Simulation summary

G0W0@ωB97X-D3(BJ)//ωB97X-D3(BJ) predicts that gaseous TiI4 (name: titanium tetraiodide) (remark: not checked against measurements) has a binding energy of occupied level 1, counted from the highest, with levels of like energy grouped of 9.5 eV, a binding energy of occupied level 2, counted from the highest, with levels of like energy grouped of 10.7 eV, a binding energy of occupied level 3, counted from the highest, with levels of like energy grouped of 10.9 eV, a binding energy of occupied level 4, counted from the highest, with levels of like energy grouped of 11.1 eV, a binding energy of occupied level 5, counted from the highest, with levels of like energy grouped of 12.1 eV and a binding energy of occupied level 6, counted from the highest, with levels of like energy grouped of 21.0 eV.